Simulation summary

When Na2B4N5H [Pnma] is calculated with r2SCAN, the V/N is 11 Å³/atom.
We ran r2SCAN on MgNi5P2 [Immm] and found that its V/N is 12 Å³/atom.
When Co3Ni2CuTe2 [P3m1] is calculated with r2SCAN, the V/N is 17 Å³/atom.
We ran r2SCAN on Y3Ni8 [Im-3m] and found that its V/N is 15 Å³/atom.
We ran r2SCAN on Na3Li12MgV15SiO48 [P1] and found that its V/N is 12 Å³/atom.
When La3Al2CrO9 (lanthanum aluminum chromium oxide) [C2] is calculated with r2SCAN, the V/N is 11 Å³/atom.
When the Th-Cu-Zn compound ThCu2Zn2 [I4/mmm] is calculated with r2SCAN, the V/N is 17 Å³/atom.
When Ba3O(CO4) [I4/mcm] is calculated with r2SCAN, the V/N is 15 Å³/atom.
We ran r2SCAN+rVV10 on Th2O3Te [P4/nmm] and found that its V/N is 19 Å³/atom.
When WPd3 [R-3m] is calculated with r2SCAN, the V/N is 15 Å³/atom.
When Pt4Br5F11 [P1] is calculated with r2SCAN+rVV10, the V/N is 17 Å³/atom.
We ran r2SCAN on ScTiN2 (scandium titanium nitride) [R-3m] (non-spin-polarized) and found that its V/N is 10 Å³/atom.